r2SCAN gives Hf$_{4}$AuGa$_{3}$ (space group #25) a real permittivity ε′ at 633 nm of -2.5 and an imaginary dielectric function ε$_{2}$(633 nm) of 15.

r2SCAN gives Pd$_{6}$Au$_{5}$Zn (space group #65) a real permittivity ε′ at 633 nm of -9.8 and an imaginary dielectric function ε$_{2}$(633 nm) of 18.

r2SCAN gives Ca$_{2}$Ir$_{3}$AgGe$_{4}$ (space group #115) a real permittivity ε′ at 633 nm of -11 and an imaginary dielectric function ε$_{2}$(633 nm) of 9.9.

r2SCAN predicts that BaMgIn (space group #12) has a real permittivity ε′ at 633 nm of -1.5 and an imaginary dielectric function ε$_{2}$(633 nm) of 19.

r2SCAN gives YRh$_{2}$Si$_{2}$ (space group #129) a real permittivity ε′ at 633 nm of -0.42 and an imaginary dielectric function ε$_{2}$(633 nm) of 13.

r2SCAN predicts that TaCoSi (space group #11) has a real permittivity ε′ at 633 nm of 6.2 and an imaginary dielectric function ε$_{2}$(633 nm) of 27.

r2SCAN gives Nb$_{5}$GaGe$_{2}$ (space group #140) a real permittivity ε′ at 633 nm of 3.4 and an imaginary dielectric function ε$_{2}$(633 nm) of 24.

r2SCAN predicts that V$_{2}$AuGa (space group #129) has a real permittivity ε′ at 633 nm of 15 and an imaginary dielectric function ε$_{2}$(633 nm) of 21.

r2SCAN predicts that Ho$_{5}$Ni$_{2}$Bi (space group #140) has a real permittivity ε′ at 633 nm of -1.4 and an imaginary dielectric function ε$_{2}$(633 nm) of 18.

r2SCAN gives Ni$_{3}$Cu$_{2}$Ge$_{2}$ (space group #166) a real permittivity ε′ at 633 nm of -0.15 and an imaginary dielectric function ε$_{2}$(633 nm) of 14.

r2SCAN gives Hf$_{7}$B$_{4}$C$_{4}$ (space group #71) a real permittivity ε′ at 633 nm of 11 and an imaginary dielectric function ε$_{2}$(633 nm) of 15.

r2SCAN predicts that NbRh (space group #123) has a real permittivity ε′ at 633 nm of 3.0 and an imaginary dielectric function ε$_{2}$(633 nm) of 37.

r2SCAN predicts that Y$_{2}$Ni$_{2}$Cu (space group #71) has a real permittivity ε′ at 633 nm of -0.29 and an imaginary dielectric function ε$_{2}$(633 nm) of 21.

r2SCAN gives LaScRuGe$_{2}$ (space group #119) a real permittivity ε′ at 633 nm of 5.6 and an imaginary dielectric function ε$_{2}$(633 nm) of 20.

r2SCAN gives LaPtSiN (space group #129) a real permittivity ε′ at 633 nm of 5.6 and an imaginary dielectric function ε$_{2}$(633 nm) of 7.7.

r2SCAN predicts that La$_{4}$COS$_{2}$ (space group #10) has a real permittivity ε′ at 633 nm of 1.2 and an imaginary dielectric function ε$_{2}$(633 nm) of 4.3.

r2SCAN predicts that VNi$_{2}$Ru (space group #119) has a real permittivity ε′ at 633 nm of 5.1 and an imaginary dielectric function ε$_{2}$(633 nm) of 45.

r2SCAN predicts that YScMgIn (space group #216) has a real permittivity ε′ at 633 nm of -1.4 and an imaginary dielectric function ε$_{2}$(633 nm) of 20.

r2SCAN predicts that CaMg$_{3}$Cu (space group #65) has a real permittivity ε′ at 633 nm of -19 and an imaginary dielectric function ε$_{2}$(633 nm) of 11.

r2SCAN predicts that PbZr$_{2}$O$_{2}$ (space group #139) has a real permittivity ε′ at 633 nm of 6.8 and an imaginary dielectric function ε$_{2}$(633 nm) of 8.0.

r2SCAN gives Ti$_{3}$Pd$_{2}$Al$_{2}$ (space group #166) a real permittivity ε′ at 633 nm of 1.9 and an imaginary dielectric function ε$_{2}$(633 nm) of 20.

r2SCAN predicts that Ni$_{5}$SbAs (space group #123) has a real permittivity ε′ at 633 nm of -2.0 and an imaginary dielectric function ε$_{2}$(633 nm) of 18.

r2SCAN gives LaY$_{5}$Rh$_{6}$ (space group #71) a real permittivity ε′ at 633 nm of -3.9 and an imaginary dielectric function ε$_{2}$(633 nm) of 10.

r2SCAN gives Nb2Ru3Sn (space group Cmmm) a real permittivity ε′ at 633 nm of 22 and an imaginary dielectric function ε$_{2}$(633 nm) of 36.